Calculated properties

B-type Gd2O3, La_Gd center (site 2 of 3), sublattice concentration 1/12 by HSE06 (remark: doubtful: it includes the strain energy of another functional's geometry) => substitution energy E_sub 0.14 eV
BaCa3Pd (I4mm), Ni_Pd center, sublattice concentration 1/5 by r2SCAN+rVV10 => substitution energy E_sub 1.47 eV
Ba2FeNbO6 (Fm-3m), Sn_Nb center, sublattice concentration 1/4 by r2SCAN (remark: not the ground state) => substitution energy E_sub 5.77 eV
Y2Sc3In3N8 (C2/m), Lu_Y center, sublattice concentration 1/4 by PET-MAD-S 1.6 (machine-learned potential) => substitution energy E_sub -0.47 eV
Fe3Ir (P4/mmm), Pt substituting for Ir, 1 in 8 by mBEEF (remark: doubtful: it includes the strain energy of another functional's geometry) => substitution energy E_sub -0.27 eV
Nb2Tl5S4Cl9 (Immm), Sn_Tl center (6-fold site), sublattice concentration 1/10 by optB88-vdW => substitution energy E_sub 1.48 eV
orthorhombic MnAl6, Li_Al center (site 1 of 3), sublattice concentration 1/24 by r2SCAN+rVV10 => substitution energy E_sub 0.70 eV
YPd5Ga (P4/mmm), Al_Ga center, sublattice concentration 1/4 by MS-B86bl (remark: doubtful: it includes the strain energy of another functional's geometry) => substitution energy E_sub -0.43 eV
Heusler TiCu2Al, Ta_Cu center, sublattice concentration 1/16 by vdW-DF3-opt1 (remark: doubtful: it includes the strain energy of another functional's geometry) => substitution energy E_sub 1.52 eV
CuCr2Te4 (I41/amd), Fe_Cu center, sublattice concentration 1/4 by r2SCAN => substitution energy E_sub 0.55 eV
Y3Pd2 (R-3), Sc substituting for Y (10-fold site), 1 in 18 by r2SCAN => substitution energy E_sub 0.06 eV
α-CdP2, Pb_P center (site 2 of 2), sublattice concentration 1/16 by SevenNet-0+D3(BJ) (machine-learned potential) => substitution energy E_sub 1.29 eV
pyrite-type PdN2, O_N center, sublattice concentration 1/32 by r2SCAN (remark: doubtful) => substitution energy E_sub -0.61 eV
ilmenite-type CaSnO3, K_Ca center, sublattice concentration 1/6 by r2SCAN => substitution energy E_sub 5.68 eV
Zr4GaC2 (Cmcm), Ta_Zr center (4-fold site), sublattice concentration 1/24 by PET-OMAD-S (machine-learned potential) => substitution energy E_sub 0.79 eV
Ca2ScAgTe4 (P2/m), Na_Ca center (site 2 of 2), sublattice concentration 1/8 by PET-MAD-S 1.6 (machine-learned potential) => substitution energy E_sub 1.71 eV
TiAu2 (I4/mmm), Si_Ti center, sublattice concentration 1/9 by r2SCAN => substitution energy E_sub 2.31 eV
layered LiNbO2, Ca_Li center, sublattice concentration 1/8 by r2SCAN => substitution energy E_sub 1.61 eV
Hf3Zr2CN4 (I4mm), P_C center, sublattice concentration 1/5 by PET-OMat-S (machine-learned potential) => substitution energy E_sub 1.57 eV
V3Co2Ga2 (R-3m), Ta_V center (next to 4 Co, 6 Ga and 4 V), sublattice concentration 1/12 by MACE-MPA-0 (machine-learned potential) => substitution energy E_sub 0.62 eV
Y3Pd2Ga (P4/mmm), Zr_Y center (8-fold site), sublattice concentration 1/12 by PET-OMAD-S (machine-learned potential) => substitution energy E_sub 0.70 eV
fergusonite LuNbO4, Au_Nb center, sublattice concentration 1/4 by r2SCAN => substitution energy E_sub 12.17 eV
Y2PTe (R3m), Zr_Y center (3-fold site), sublattice concentration 1/14 by r2SCAN => substitution energy E_sub 1.06 eV
Nb6WRh (Pm-3), Mo_W center, sublattice concentration 1/4 by r2SCAN+rVV10 => substitution energy E_sub -0.06 eV